Simulation summary

crystal & symmetry & system & method & result & observed \\
\hline
TaON & I41md & - & r²SCAN+rVV10 & net moment 0.00 μB per atom & - \\
Bi₂SbTe₂ & C2/m & - & r²SCAN+D4 & net moment 0.00 μB per atom & - \\
VCrAlC & P-3m1 & (10-10) surface & r2SCAN & surface energy 2.08 J/m² & - \\
FePS & P21/c & - & HSE06 & calculated band gap 1.19 eV & band gap 0.25 eV (arsenopyrite type, ceramic, thermal gap, from data above 500 K, resistivity versus temperature) \\
HfN₂Y & R3̄m & - & PBEsol & calculated band gap 0.00 eV & - \\
Be₁₅CdP₃₂Sn₁₆ & P4̄ & (110) slab & r2SCAN & surface energy 0.96 J/m² & - \\
Zn2SnSe4 & I-42m & - & r2SCAN & energy of formation -0.65 eV per atom & - \\
Al₂MnSi & P6₃/mmc & - & r²SCAN+rVV10 & largest atomic moment 0.76 μB; magnetisation 0.00 T; size of the spin polarisation at Fermi level 0.00 %; lead of parallel spins over the best other order -10 meV per magnetic atom & - \\
BaCO2 & Imm2 & - & r2SCAN & volume 18.7 Å³ per atom & - \\
Co₂InTh₂ & Cmmm & - & r²SCAN+rVV10 & elongation of the equilibrium shape 1.05; flatness of the equilibrium shape 1.09; share of the equilibrium shape on its main form of face 34 %; mean surface energy of the equilibrium shape 1.494 J/m²; formation energy of a 5 nm particle -0.036 eV per atom; sphericity of the equilibrium shape 0.95 & - \\
Al₅As₃Se₃ & Pmm2 & - & r²SCAN+rVV10 & bulk modulus 55 GPa & - \\
P₃Pd₂Pt₂Sr₂ & I4̄m2 & (114) slab & r2SCAN & surface energy 0.91 J/m² & - \\
NiS₄Zr₂ & C2/m & - & r2SCAN & shear modulus 43 GPa; Young's modulus 111 GPa & - \\
Al₂CaGe₂ & P3̄m1 & (101̄1) slab & r2SCAN & work function 3.57 eV & - \\
BiI₁₀InO₃₀Rb₄ & C2 & no spin & r²SCANh & energy of formation -0.71 eV per atom & - \\
Zr2Ir & I4/mcm & - & r2SCAN & shear modulus 35 GPa; Young's modulus 96 GPa & - \\
ZrNbNi6 & P4/mmm & interstitial N & r2SCAN & change of the cell's net moment with one N atom added -7.13 μB & - \\
Lu3Ir3Ga8 & Immm & (013) surface & r2SCAN & surface energy 1.44 J/m² & - \\
YPd2In & Fm-3m & - & r2SCAN & net moment 0.00 μB per atom & - \\
NiSbTi & F4̄3m & (111) slab & r2SCAN & surface energy 1.17 J/m² & - \\
N₄Ti₃Zr & Pm3̄m & - & r²SCAN+rVV10 & shear modulus 187 GPa; Young's modulus 461 GPa & - \\
KNaTe & Pnma & - & HSE06 & energy of formation -1.13 eV per atom & - \\
Mn₃Ni & P6₃/mmc & (202̄1) slab & r2SCAN & work function 4.40 eV & - \\
B₂O₆Pb₃ & R3̄ & - & r²SCAN+rVV10 & volume 16.4 Å³ per atom & - \\
Fe₂Ni₇Tb₃ & R3̄m & (0001) slab & r2SCAN & adsorption energy of whole CH4 in r2SCAN -0.16 eV & - \\
Ta3C & R-3m & (0001) surface & r2SCAN & surface energy 2.97 J/m² & - \\
Pd₃Se₈Ta₂ & Pbam & - & r²SCAN+rVV10 & volume 22.4 Å³ per atom & - \\
Cr3Si-type Nb₃Os & - & - & r2SCAN & density 11.43 g/cm³; energy above competing phases -60 meV/atom; cohesive energy 7.16 eV/atom; states at Fermi level 0.65 per eV per atom & density 11.59 g/cm³ \\
Hg₂STe & R3m & - & HSE06 & calculated band gap 0.00 eV & - \\
Ag₂CuFeO₄ & C2/m & - & r²SCAN+U & density 6.66 g/cm³; energy above competing phases 37 meV/atom; states at Fermi level 0.28 per eV per atom & - \\
α-zirconium nitride iodide & - & (001) slab & r²SCAN+D4 & surface energy 0.09 J/m² & - \\
Co₃Ni₂Y & P6/mmm & (0001) slab & r2SCAN & surface energy 2.23 J/m² & - \\